Simulation summary

HISS run on wurtzite GaN in P63mc, #186, complex of lithium replacing gallium and scandium replacing gallium (Li_Ga–Sc_Ga), net spin 3 μB at charge +1 and 2 μB at charge 0 (remark: the same atoms are lower as another defect; the spin is unsure; such values missed their lab check) finished: free-to-bound emission linewidth at 0 K (electron capture in charge state +1) = 0.47 eV
HISS run on anatase (TiO2), copper replacing titanium (Cu_Ti), net spin 2 μB at charge -1 and 1 μB at charge -2 (remark: a lower electronic state was found; the host also self-traps holes; such values missed their lab check) finished: emission FWHM at 0 K for hole capture in charge state -2 = 0.55 eV
DD-r2SCAN run on beta-Si3N4, complex of boron replacing silicon and the nitrogen vacancy (B_Si–V_N), on the N site with 3 Si neighbours at a mean 1.73 Å, net spin 1 μB at charge +1 and 0 μB at charge 0 (remark: one charge is never the lowest (negative U); such values missed their lab check) finished: free-to-bound emission linewidth at 0 K (electron capture in charge state +1) = 0.68 eV
HISS run on rutile SnO2 in P42/mnm, #136, silver replacing tin (Ag_Sn), net spin 2 μB at charge -1 and 1 μB at charge -2 (remark: such values missed their lab check) finished: emission FWHM at 0 K for hole capture in charge state -2 = 0.53 eV
DFT-r2SCAN run on cubic diamond (C), complex of a substitutional germanium atom and interstitial hydrogen (Ge_C–H_i), net spin 1 μB at charge 0 and 0 μB at charge -1, in a metastable form at charge 0 (remark: the pair isn't bound at some charges; such values missed their lab check) finished: free-to-bound emission linewidth at 0 K (electron capture in charge state 0) = 0.25 eV, emission FWHM at 0 K for hole capture in charge state -1 = 0.23 eV
HISS run on alpha-Al2O3 in R-3c, C on O's site next to a vacancy of O, net spin 1 μB at charge -1 and 0 μB at charge -2, in a metastable form at charge -2 (remark: such values missed their lab check) finished: free-to-bound emission linewidth at 0 K (electron capture in charge state -1) = 0.71 eV, emission FWHM at 0 K for hole capture in charge state -2 = 0.58 eV
HISS run on BN in F-43m, N on B's site, net spin 1 μB at charge +1 and 0 μB at charge 0 (remark: such values missed their lab check) finished: free-to-bound emission linewidth at 0 K (electron capture in charge state +1) = 0.76 eV, emission FWHM at 0 K for hole capture in charge state 0 = 0.74 eV
DD-r2SCAN run on monoclinic Ga2O3, complex of nitrogen replacing oxygen and the gallium vacancy (N_O–V_Ga), on the Ga site with 4 O neighbours at a mean 1.84 Å and the O site with 3 Ga neighbours at a mean 1.87 Å, net spin 0 μB at charge +2 and 1 μB at charge +1 (remark: one charge is never the lowest (negative U); the same atoms are lower as another defect; it has rearranged away from the named sites; the host also self-traps holes; such values missed their lab check) finished: emission FWHM at 0 K for hole capture in charge state +1 = 0.65 eV
HISS run on quartz (SiO2) in P3221, #154, complex of aluminum replacing silicon and the oxygen vacancy (Al_Si–V_O), net spin 1 μB at charge 0 and 0 μB at charge -1 (remark: one charge is never the lowest (negative U); such values missed their lab check) finished: free-to-bound emission linewidth at 0 K (electron capture in charge state 0) = 0.81 eV, emission FWHM at 0 K for hole capture in charge state -1 = 0.75 eV
DFT-r2SCAN run on monoclinic HfO2, complex of barium replacing hafnium and interstitial hydrogen (Ba_Hf–H_i), net spin 1 μB at charge -2 and 0 μB at charge -3 (remark: one charge is never the lowest (negative U); such values missed their lab check) finished: free-to-bound emission linewidth at 0 K (electron capture in charge state -2) = 0.64 eV
DD-r2SCAN run on wurtzite ZnO in P63mc, #186, complex of silver replacing zinc and the zinc vacancy (Ag_Zn–V_Zn), net spin 1 μB at charge 0 and 0 μB at charge -1 (remark: a lower electronic state was found; such values missed their lab check) finished: free-to-bound emission linewidth at 0 K (electron capture in charge state 0) = 0.46 eV
HISS run on hexagonal La2O3 in P-3m1, Cu on La's site, net spin 1 μB at charge +1 and 0 μB at charge 0 (remark: it has rearranged away from the named sites; the same atoms are lower as another defect; such values missed their lab check) finished: free-to-bound emission linewidth at 0 K (electron capture in charge state +1) = 0.48 eV
HISS run on 4H-SiC in P63mc, #186, complex of chlorine replacing carbon and vanadium replacing silicon, on the quasi-cubic site of C and the quasi-cubic site of Si, net spin 3 μB at charge +1 and 2 μB at charge 0 (remark: the spin is unsure; a lower electronic state was found; such values missed their lab check) finished: emission FWHM at 0 K for hole capture in charge state 0 = 0.51 eV
DD-r2SCAN run on cubic BAs in F-43m, Sb on B's site, net spin 1 μB at charge +1 and 0 μB at charge 0 (remark: such values missed their lab check) finished: emission FWHM at 0 K for hole capture in charge state 0 = 0.14 eV
DFT-r2SCAN run on diamond cubic Si, substitutional iridium atom (Ir_Si), net spin 1 μB at charge 0 and 0 μB at charge -1 (remark: one charge would lose its carrier to a band; such values missed their lab check) finished: emission FWHM at 0 K for hole capture in charge state -1 = 0.10 eV
HISS run on HfZrO4 in Pc, C on O's site next to interstitial H, on the O site with 2 Hf + 1 Zr neighbours at a mean 2.11 Å, net spin 1 μB at charge 0 and 0 μB at charge -1, in a metastable form at charge -1 (remark: one charge is never the lowest (negative U); the host also self-traps holes; such values missed their lab check) finished: emission FWHM at 0 K for hole capture in charge state -1 = 0.51 eV
DFT-r2SCAN run on m-ZrO2, platinum replacing zirconium (Pt_Zr), net spin 0 μB at charge 0 and 1 μB at charge -1 (remark: one charge is never the lowest (negative U); the host also self-traps holes; such values missed their lab check) finished: emission FWHM at 0 K for hole capture in charge state -1 = 0.60 eV
DFT-HSE06 run on 3C-GaP, hafnium replacing gallium (Hf_Ga), net spin 1 μB at charge 0 and 2 μB at charge -1 (remark: such values missed their lab check) finished: emission FWHM at 0 K for hole capture in charge state -1 = 0.11 eV
DFT-r2SCAN run on zinc-blende GaAs in F-43m, Sn on As's site, net spin 1 μB at charge 0 and 0 μB at charge -1 (remark: depends on the cell's size; such values missed their lab check) finished: free-to-bound emission linewidth at 0 K (electron capture in charge state 0) = 0.11 eV
DFT-r2SCAN run on periclase (MgO), magnesium vacancy (V_Mg), net spin 4 μB at charge +2 and 3 μB at charge +1 (remark: the spin is unsure; one charge would lose its carrier to a band; depends on the cell's size; such values missed their lab check) finished: free-to-bound emission linewidth at 0 K (electron capture in charge state +2) = 0.46 eV
DD-r2SCAN run on tetragonal GeO2, mercury replacing germanium (Hg_Ge), net spin 0 μB at charge +2 and 1 μB at charge +1 (remark: such values missed their lab check) finished: free-to-bound emission linewidth at 0 K (electron capture in charge state +2) = 0.64 eV
DD-r2SCAN run on zircon-type HfSiO4, boron replacing silicon (B_Si), net spin 1 μB at charge 0 and 0 μB at charge -1 (remark: such values missed their lab check) finished: free-to-bound emission linewidth at 0 K (electron capture in charge state 0) = 0.59 eV
DFT-r2SCAN run on w-AlN, complex of hafnium replacing aluminum and the nitrogen vacancy (Hf_Al–V_N), net spin 2 μB at charge 0 and 1 μB at charge -1 (remark: such values missed their lab check) finished: emission FWHM at 0 K for hole capture in charge state -1 = 0.51 eV